Calculated properties

InGa6AlN8 (P3m1), neutral Ga vacancy (site 2 of 6), 48-atom cell | DFT-PBEsol (remark: doubtful: the moment doesn't fit the electron count, so bands are partly filled on this k-mesh) | calculated widest band gap in the vicinity of the Fermi level 0.876 eV | calculated energy gap between occupied and unoccupied states 0.000 eV
AlCGa6N6 (C2), closely spaced dopants | r2SCAN+D3(BJ)-ATM | calculated widest band gap in the vicinity of the Fermi level 1.396 eV | calculated energy gap between occupied and unoccupied states 0.000 eV